First-principles data

With DFT-PBEsol, we obtain for a sheet of AgBP2S6 a hole effective mass mh* harmonically averaged over directions of 0.810 m₀.
Calculations on monoclinic NaLi2F3 (P21/m) with PW91 (remark: doubtful) yield a hole effective mass mh* harmonically averaged over directions of 3.253 m₀.
Calculations on Ce2CdHgO6 (R32) (+1.2% biaxial strain in the (11-20) plane) with DFT-PBEsol (remark: doubtful) yield a hole effective mass mh* harmonically averaged over directions of 2.651 m₀.
With DFT-PBEsol, we obtain for trigonal In5ScN6 (P31m) (remark: doubtful) a hole effective mass mh* harmonically averaged over directions of 0.357 m₀.
Calculations on orthorhombic Ba2YInSe5 (Cmc21) with DFT-r2SCAN yield a hole effective mass mh* harmonically averaged over directions of 0.582 m₀.
Calculations on CaAu2O4 (I41/a) (on the lattice of SrAu2O4) with DFT-PBEsol (remark: doubtful) yield a hole effective mass mh* harmonically averaged over directions of 2.245 m₀.
Calculations on GeSi5N8 (I-4) with DFT (LDA) (remark: doubtful) yield a hole effective mass mh* harmonically averaged over directions of 1.380 m₀.
With rev-vdW-DF2, we obtain for hexagonal PF5 (phosphorus pentafluoride) (P63/mmc) (remark: doubtful) a hole effective mass mh* harmonically averaged over directions of 9.278 m₀.